Calculated properties

Calculations on an O interstitial (O$_\text{i}$) in Os$_2$Al$_3$ (space group I4/mmm) with LAK + defect scattering theory (remark: not checked against measurements; spin-orbit coupling would change it) yield an isotropic average of the dilute-limit defect resistivity per at.% of 58.1 μΩ cm per at.%. Calculations on an O substitutional on As (OAs) in zinc-blende gallium monoarsenide (charge +1) with PBEsol (partly with r²SCAN force constants) + T-matrix (remark: not checked against measurements; the defect's scattering is probably a little low; a weak resonance can come from the cell's size) yield a ν$_{res}$ for phonon scattering of 3.3 THz. Calculations on an O atom (bonded to 3 Ga; 3.46 Å from the defect) at interstitial H (charge +1; as a hydroxyl; nearest metals Ga at 2.3 Å, Zn at 2.3 Å, Ga at 2.4 Å, Ga at 2.6 Å and Zn at 2.8 Å) in a-GaZnO (Ga:Zn = 1:1) with DFT-r2SCAN (remark: such values missed their lab check; a learned potential made the glass) yield a C_Q (e²qQ/h) of ¹⁷O of 6.08 MHz and a quadrupole asymmetry parameter η of 0.28. With PBEsol on HSE06 geometries, we obtain for a Cr substitutional on Ga (CrGa) in wurtzite gallium mononitride (space group P6$_3$mc) (charge 0, spin 3/2, about C1 symmetry, nucleus: Ga with 4 N at 1.94 to 1.96 Å, 3.21 Å from the atom with the most spin) a ⁶⁹Ga nuclear quadrupole coupling eQV_zz/h of -3.99 MHz and a local spin population from Voronoi analysis of 0.010 electrons. With r²SCAN+rVV10, we obtain for the reaction Si-C + H2 → Si-H + H-C of one molecule with one Si-C bond in amorphous SiOCN with 11 at.% H (Si$_{40}$O$_{40}$N$_{18}$C$_{10}$H$_{14}$ model) (at one 1.84 Å bond picked as typical, with the attacked Si bonded to 1 O, 2 N and 1 C, and the leaving C to 2 H and 2 Si at angles of 106°, 113° and 114° to the bond) (remark: the glass is a bond-switching model) a change in zero-point energy on forming the prereaction complex from the gas-phase molecule and the empty glass of 0.04 eV and a zero-point vibrational energy correction to the reaction energy (isolated molecule and bare glass as reactants) of 0.33 eV. With DFT-r2SCAN, we obtain for an Y substitutional on Ge (YGe) in zinc-blende GeSi (space group F-43m) an unpaired electron number in the q = +1 state of 0.0, an unpaired electron number in the q = 0 state of 1, an unpaired electron number in the q = -1 state of 0.0 and a local magnetic moment on the Y atom in charge state 0, within its PAW sphere of 0.08 Bohr magnetons. Calculations on the reaction O-H* + SiPh(OMe)3 → O-SiPh(OMe)2* + MeOH (SiPh(OMe)3 = trimethoxy(phenyl)silane) on amorphous SiO2 with 4.1 OH per nm² (1.45 nm² cell) with HSE06-D3(BJ)//r²SCAN+rVV10 (remark: not checked against measurements; one patch of a glass that a learned potential made; the slab has a lower form) yield an E(adsorbed products) − E(separated reactants) of -1.60 eV, an energy of the separated products relative to the separated reactants of -1.11 eV and a ΔE$_{des}$ (gaseous product) of 0.49 eV. Calculations on 2H-MoS2 (P63/mmc) with P on 6.25% of the S sites (2.3×10²¹ cm⁻³) (bulk layered crystal, periodic array of neutral dopants, at the undoped r2SCAN+rVV10 lattice, no spin-orbit coupling) with r²SCAN on r²SCAN+rVV10 geometries (remark: not checked against measurements) yield a no. of itinerant holes per dopant atom of 1. With r²SCAN+SOC, we obtain for cubic perovskite BaNbO$_3$ (r2SCAN structure) a ballistic conductance per unit area across the (001) plane of 0.436 ×10¹⁵ S/m², a ballistic conductance per unit area across the (110) plane of 0.495 ×10¹⁵ S/m² and a ballistic conductance per unit area across the (111) plane of 0.511 ×10¹⁵ S/m². Calculations on an isolated pair of neutral Se and Hf atoms (lowest electronic state found) with scalar-relativistic r²SCAN yield an E(HOMO) at a distance of 1.4 Å of -4.13 eV, an E(HOMO) at a distance of 1.5 Å of -4.57 eV, an E(HOMO) at a distance of 1.6 Å of -4.57 eV, an E(HOMO) at a distance of 1.8 Å of -4.63 eV, an E(HOMO) at a distance of 2 Å of -4.82 eV and an E(HOMO) at a distance of 2.2 Å of -5.04 eV. Calculations on gallium-doped Hf$_{0.5}$Zr$_{0.5}$O$_2$ in the polar Pca2_1 phase, Ga on 6.25% of cation sites with compensating V_O on 1.56% of O sites (stress-free, one quasi-random Hf15Zr15Ga2O63 cell, single domain, axis 1 the long one and 3 along the polarization as counted from fluorite) with DFT (LDA) (remark: not checked against measurements) yield an e$_{33}$ of -1.24 C/m2, an e$_{31}$ of -0.78 C/m2, an e$_{32}$ of -1.42 C/m2, an e$_{15}$ of -0.12 C/m2 and an e$_{24}$ of 1.00 C/m2. With RPBE at r²SCAN's lattice, we obtain for a B–C defect pair (B$_\text{Si}$–C$_\text{i}$) in diamond cubic elemental silicon (charge 0, C2v symmetry) a defect bond length d_B-C from a single-k-point calculation in the 64-site supercell of 1.478 Å. With r²SCAN+rVV10, we obtain for a surface Rh atom (bonded to 9 Rh, and to I of the adsorbate; level with the adsorbate-free surface's top heavy atom; one of 6 alike) beside reacted SiH2I2 (split into SiH (on Rh), H (on Rh) and 2 × I (on Rh)) on bare Rh(111) (coverage 1.01 per nm²) (remark: other products may be lower) a lower end of the Rh–Rh bond-length range of 2.62 Å, a d$_{max}$(Rh–Rh) of 2.77 Å and a bond length between surface Rh and adsorbate I of 2.66 Å. Calculations on the reaction Ti(N(CH3)2)3(Cp)* → Ti(cyclo[CCHCHCHCH])(N(CH3)2)3* + H* on Si-terminated C54-TiSi2(111) with RPBE//rev-vdW-DF2 (remark: the surface itself rearranges; no saddle, as the path falls straight to the products; the reactant is unbound in this method, so this means little) yield a top of the proposed energy profile, referenced to the adsorbed reactant of 1.36 eV. With PBEsol ΔSCF on r²SCAN+rVV10 geometries, we obtain for a surface O atom (bonded to Ir, and to C of the adsorbate; 0.8 Å above the adsorbate-free surface's top heavy atom) beside intact adsorbed CF3COOH on p(2×2)-O/Ir(111) (0.25 ML, fcc hollow) (coverage 0.98 per nm²) (remark: its lab check passed, but had no case like this; at best metastable, as a reacted form is lower; a bond of the surface opens) an O 1s binding energy (referenced to the Fermi level, calibrated to one measured line) of 530.53 eV. Calculations on the first transition state in the aqueous cleavage of the Si-O bond of Si(CH3)3-OSi(OH)3 (a cluster model of a silylated oxide or low-k film) by water (helped by ethylenediamine) (3 further explicit waters, etchant at 1 mol/L, associative path; at this point: Si-O forms) with B3LYP-D4/C-PCM yield a distance between the central Si and the leaving O of 1.758 Å, an imag. freq. (abs. value) of 117 cm-1, a Si···O distance for the bond being formed of 2.522 Å and an angle between the forming bond and the leaving-group bond of 172 degrees. Calculations on an isolated Y⁰–Ag⁰ atom pair (lowest electronic state found, relative to the separate atoms) with scalar-relativistic PBE0 (remark: not checked against measurements) yield an interaction energy ΔE$_{int}$ at 0.3 Å of 10842.7 eV, an interaction energy ΔE$_{int}$ at 0.35 Å of 7410.4 eV, an interaction energy ΔE$_{int}$ at 0.4 Å of 5207.2 eV, an interaction energy ΔE$_{int}$ at 0.45 Å of 3666.5 eV, an interaction energy ΔE$_{int}$ at 0.5 Å of 2663.1 eV and an interaction energy ΔE$_{int}$ at 0.6 Å of 1518.4 eV. Calculations on a 4-layer stack of WS2 in AbA BcB CaC AbA stacking (sites lettered from the bottom, anions in capitals) with r²SCAN+rVV10 (remark: not checked against measurements) yield an interlayer binding energy per unit area per interface of 22.20 meV Å⁻². With rev-vdW-DF2, we obtain for adsorbed CH$_3$NHCHCH$_2$ on Ni(111) a smallest bond length between C of the adsorbate and Ni of the surface of 2.02 Å, a smallest bond length between N of the adsorbate and Ni of the surface of 2.01 Å, an adsorbate C–C bond length of 1.42 Å and a longest C-N bond length in the adsorbate of 1.48 Å. With DFT-r2SCAN, we obtain for interstitial H in amorphous In-Ga oxide (In:Ga = 1:2) (charge +1, as a hydroxyl whose O is bonded to Ga at 1.86 Å, In at 2.28 Å, with the next O 2.23 Å from H) (remark: a learned potential made the glass; this method's wavenumbers just missed their lab check) an O-H stretching frequency in the harmonic approximation of 3602 cm-1, an O–H distance of 0.973 Å and a QTAIM charge of H of 0.61 e. Calculations on a freestanding HfO$_2$ membrane with (100) faces and 6 cation layers, derived from the polar oIII polymorph (Pca2_1) (polar axis c, with 1 × (O replaced by 2 Cl) on each face per 25 Å² cell) with HSE06 on r²SCAN+rVV10 geometries (remark: this method missed its lab check; the k-mesh can miss a band edge) yield an E$_{vac}$ − E$_{VBM}$(bulk) averaged over both surfaces of 9.39 eV. Calculations on an ordered monolayer of the sulfonic acid C18H38O3S (R-SO3H → RSO3* + ½ H2, R = octadecyl) on clean Cu(100) (4.51 molecules per nm², 2 per cell) with optB88-vdW on rev-vdW-DF2 geometries (remark: not checked against measurements) yield an average reaction energy per adsorbate (uncoated surface and gas as reference, negative = favourable) of -3.60 eV. With DFT-r2SCAN, we obtain for an N vacancy with added F near the Si$_3$N$_4$/Si(001) interface (0.1 Å into the Si from interface 1) (remark: one site in one model; not checked against measurements) a defect passivation energy with chemical potentials set by F$_2$ molecules (Fermi energy at Si midgap, negative if exothermic) of -5.06 eV and an energy change on passivation by HF, giving off 1/2 H$_2$, with the Fermi level at the centre of the silicon band gap (negative if energy is released) of -2.24 eV. With r²SCAN+rVV10, we obtain for SF$_4$ on the bare NiAl(110) surface (coverage 1.08 per nm², intact) (remark: this method missed its lab check; at best metastable, as a reacted form is lower in r2SCAN+rVV10) an adsorption energy, defined as E(adsorbate/surface) − E(surface) − E(free adsorbate) of -0.33 eV.